Simulation summary

Calculations on SnMgNd in I4/mmm with r²SCAN yield a (ρλ)_max (worst transport axis) of 48.0 ×10⁻¹⁶ Ω m².
With r²SCAN, we obtain for rhodium (Rh) in Cmcm a (ρλ)_max (worst transport axis) of 8.56 ×10⁻¹⁶ Ω m².
Calculations on EuNi2Si2N in I4/mmm with r²SCAN yield a (ρλ)_max (worst transport axis) of 33.1 ×10⁻¹⁶ Ω m².
With r²SCAN, we obtain for Rh3La2Ca2 in R-3m a (ρλ)_max (worst transport axis) of 58.0 ×10⁻¹⁶ Ω m².
Calculations on Ga4ZnIr3Ca2 in P-4m2 with r²SCAN yield a (ρλ)_max (worst transport axis) of 26.9 ×10⁻¹⁶ Ω m².
With r²SCAN, we obtain for Sn2Pt9Sc in P4/mmm a (ρλ)_max (worst transport axis) of 23.9 ×10⁻¹⁶ Ω m².
With r²SCAN, we obtain for ScRhPd2 in P4/mmm a (ρλ)_max (worst transport axis) of 9.06 ×10⁻¹⁶ Ω m².
With r²SCAN, we obtain for Cu2IrNiSc4 in R-3m a (ρλ)_max (worst transport axis) of 12.3 ×10⁻¹⁶ Ω m².
With r²SCAN, we obtain for NbVNi4 in C2/m a (ρλ)_max (worst transport axis) of 20.4 ×10⁻¹⁶ Ω m².
Calculations on Cr2ScTe4 in C2/m with r2SCAN+rVV10 yield a (ρλ)_max (worst transport axis) of 68.5 ×10⁻¹⁶ Ω m² and a transport spin polarization of 100 %.
With r²SCAN, we obtain for NiVZr in Amm2 a (ρλ)_max (worst transport axis) of 26.8 ×10⁻¹⁶ Ω m² and a transport spin polarization of -30 %.
Calculations on InRhTi in P-62m with r²SCAN yield a (ρλ)_max (worst transport axis) of 45.5 ×10⁻¹⁶ Ω m² and a transport spin polarization of 4 %.
Calculations on ScHf4Fe5 in P4/mmm with r²SCAN yield a (ρλ)_max (worst transport axis) of 30.1 ×10⁻¹⁶ Ω m².
Calculations on ZnPt2Fe in I4/mmm with r²SCAN yield a (ρλ)_max (worst transport axis) of 19.9 ×10⁻¹⁶ Ω m² and a transport spin polarization of 83 %.
Calculations on Eu2As2O7 in P1 with r²SCAN yield a (ρλ)_max (worst transport axis) of 343 ×10⁻¹⁶ Ω m² and a transport spin polarization of 100 %.
Calculations on ZnNi5Fe4 in Pmmm with r²SCAN yield a (ρλ)_max (worst transport axis) of 16.5 ×10⁻¹⁶ Ω m² and a transport spin polarization of 51 %.
With r²SCAN, we obtain for Pt4IrRh3 in I4/mmm a (ρλ)_max (worst transport axis) of 4.37 ×10⁻¹⁶ Ω m².
With r²SCAN, we obtain for Zr4CS5 in C2/m a (ρλ)_max (worst transport axis) of 54.9 ×10⁻¹⁶ Ω m².
With r²SCAN, we obtain for Pd2Rh2Ru in P-3m1 a (ρλ)_max (worst transport axis) of 13.7 ×10⁻¹⁶ Ω m².
With r²SCAN, we obtain for AlZnNi6 in P-6m2 a (ρλ)_max (worst transport axis) of 16.5 ×10⁻¹⁶ Ω m² and a transport spin polarization of 46 %.
With r²SCAN, we obtain for AlGaCu6Sr2 in R-3m a (ρλ)_max (worst transport axis) of 21.5 ×10⁻¹⁶ Ω m².
With r²SCAN, we obtain for BiSn3Sc2 in I41/amd a (ρλ)_max (worst transport axis) of 39.8 ×10⁻¹⁶ Ω m².
With r²SCAN, we obtain for In8Mg3 in C2/m a (ρλ)_max (worst transport axis) of 11.6 ×10⁻¹⁶ Ω m².
Calculations on MoHfGe in Pnma with r²SCAN yield a (ρλ)_max (worst transport axis) of 28.5 ×10⁻¹⁶ Ω m².